1. C15 Co2Ti [Fd-3m, #227], sodium substituting for titanium, 1 in every 8 substituted: r²SCAN density of states within about 0.4 eV of the Fermi level 1.287 states/eV per atom
2. Ni3Pt4Co3Fe6 [Cmmm, #65]: mBEEF density of states within about 0.4 eV of the Fermi level 0.611 states/eV per atom, spin polarisation near the Fermi level -59.75 %, largest spin moment on one atom 3.169 μB
3. Sn8La2Mg [Cmmm, #65], antimony substituting for tin (site 2 of 3), 1 in every 24 substituted: HSE12s density of states within about 0.4 eV of the Fermi level 0.459 states/eV per atom
4. Cu7Co7Ru2 [P3m1, #156]: GGA-PBEsol density of states within about 0.4 eV of the Fermi level 0.851 states/eV per atom, spin polarisation near the Fermi level -39.25 %, largest spin moment on one atom 1.677 μB
5. Ga3AgPd4La2 [P-4m2, #115]: HISS (remark: doubtful: the k-mesh, or the interpolation on it, may be too coarse) density of states within about 0.4 eV of the Fermi level 0.431 states/eV per atom
6. MgIn2Bi [P4/mmm], neutral Bi vacancy, 32-atom cell: DFT-LDA density of states within about 0.4 eV of the Fermi level 0.478 states/eV per atom
7. TaSn3Te4S2Se2 [Pm]: HSE density of states within about 0.4 eV of the Fermi level 0.210 states/eV per atom
8. CuIr4La2P3 [P-4m2, #115]: r²SCAN-L density of states within about 0.4 eV of the Fermi level 0.430 states/eV per atom
9. Ag2ClF2 [Fddd, #70], bromine substituting for chlorine, 1 in every 6 substituted: r²SCAN density of states within about 0.4 eV of the Fermi level 0.507 states/eV per atom
10. AlAu [P-31m, #162], cadmium substituting for aluminum, 1 in every 18 substituted: rev-vdW-DF2 density of states within about 0.4 eV of the Fermi level 0.226 states/eV per atom
11. CuMoTi [P4/nmm, #129], tantalum substituting for titanium, 1 in every 8 substituted: r²SCAN-L density of states within about 0.4 eV of the Fermi level 0.573 states/eV per atom
12. Ga5Zn2Ti5 [C2/m, #12], tantalum substituting for titanium (next to 6 Ga, 2 Ti and 4 Zn), 10% Ta doping: GGA-PBEsol density of states within about 0.4 eV of the Fermi level 0.591 states/eV per atom
13. AgAu3La2Si4 [P-4m2, #115]: GGA-PBEsol density of states within about 0.4 eV of the Fermi level 0.322 states/eV per atom
14. Pt7Sc [Fm-3m, #225], neutral antisite scandium on the platinum sublattice (next to 12 Pt), 32-atom host supercell: r²SCAN+SOC density of states within about 0.4 eV of the Fermi level 0.872 states/eV per atom
15. In2CaBa2Sb4 [C2/m, #12], neutral antimony vacancy (7-fold site), 36-atom host supercell: DFT-LDA density of states within about 0.4 eV of the Fermi level 0.246 states/eV per atom
16. Sr3Ca5 [R-3m], neutral Ca vacancy (site 1 of 3), 32-atom cell: r²SCAN+D3(BJ) density of states within about 0.4 eV of the Fermi level 1.132 states/eV per atom
17. BaIrPdIn2 [P4/nmm], neutral In-on-Ir antisite, 30-atom cell: r²SCAN density of states within about 0.4 eV of the Fermi level 0.539 states/eV per atom
18. Ta6NbWC4N4 [Fmm2]: N12 density of states within about 0.4 eV of the Fermi level 0.460 states/eV per atom
19. Sn3Pd3Mg2 [P63/mcm, #193], lithium substituting for magnesium, 1 in every 8 substituted: rMS-RPBEl density of states within about 0.4 eV of the Fermi level 0.338 states/eV per atom
20. RhBa6Sb2 [P31m, #157], neutral carbon interstitial defect, 27-atom host supercell: HSE density of states within about 0.4 eV of the Fermi level 0.541 states/eV per atom
21. TiRuP [P31m], S substituting for P (next to 6 Ru and 3 Ti), 1 in 9: GGA-PBEsol density of states within about 0.4 eV of the Fermi level 0.652 states/eV per atom
22. Sc2AsSe [P4/mmm, #123]: BEEF-vdW density of states within about 0.4 eV of the Fermi level 0.417 states/eV per atom
23. Cu3Au13 [Amm2, #38]: HSE (remark: doubtful) density of states within about 0.4 eV of the Fermi level 0.211 states/eV per atom
24. RhNb [P2/m, #10], titanium substituting for niobium (site 1 of 2), 1 in every 12 substituted: HSE (remark: doubtful: the cell isn't fully relaxed) density of states within about 0.4 eV of the Fermi level 0.553 states/eV per atom
25. 1T-chromium diselenide: rev-vdW-DF2 density of states within about 0.4 eV of the Fermi level 0.620 states/eV per atom, spin polarisation near the Fermi level 70.59 %, largest spin moment on one atom 2.482 μB
26. Hf2Ti2CrN4 [Cm]: HSE03 density of states within about 0.4 eV of the Fermi level 0.338 states/eV per atom, spin polarisation near the Fermi level -16.47 %, largest spin moment on one atom 2.561 μB
27. Bi2PdLa [C2/m, #12]: BEEF-vdW density of states within about 0.4 eV of the Fermi level 0.583 states/eV per atom
28. InRh4TiMg2 [P4/mmm, #123]: vdW-DF3-opt1 density of states within about 0.4 eV of the Fermi level 0.287 states/eV per atom
29. Fe6MgGe6 [P6/mmm, #191], neutral germanium vacancy (site 2 of 3), 39-atom host supercell: r²SCAN density of states within about 0.4 eV of the Fermi level 0.488 states/eV per atom, spin polarisation near the Fermi level -23.91 %, net spin moment of the cell 41.05 μB, largest spin moment on one atom 2.599 μB
30. Pd4Ag2Cu3 [C2/m]: r²SCAN density of states within about 0.4 eV of the Fermi level 0.478 states/eV per atom
31. Ir4ZrHf3Ca2 [C222, #21]: DFT-LDA density of states within about 0.4 eV of the Fermi level 0.596 states/eV per atom, energy of mixing from CaHf2Ir2 and CaZr2Ir2 in the I4/mmm structure 0.800 meV/atom
32. C54-titanium disilicide: AM05 density of states within about 0.4 eV of the Fermi level 0.375 states/eV per atom